crystal  symmetry  system  theory  E(ε) − E(0) [meV/atom]  mean biaxial stress (tension positive) [GPa]
PtRhCo8  P4/m  +1% biaxial strain in the (001) plane  SevenNet-l3i5 (machine-learned potential)  0.844  1.101